Hg<sub>3</sub>Zn<sub>4</sub>Se<sub>3</sub>Te<sub>4</sub> (R3m), biaxially strained by +1% in the (0001) plane | Stillinger-Weber (force field) | cell volume per atom 28.0 Å3/atom
Y4AsSb2Se (P2/m) | HSE06 hybrid DFT | bulk modulus B<sub>0</sub> 72 GPa
ordered In<sub>0.4</sub>Al<sub>0.6</sub>P<sub>0.8</sub>Sb<sub>0.2</sub> (Imm2) | DFT (PBEsol) | heat of formation -0.31 eV atom⁻¹
Cu<sub>2</sub>BeSiTeSe<sub>3</sub> (P1) | DFT (PBEsol) | heat of formation -0.33 eV atom⁻¹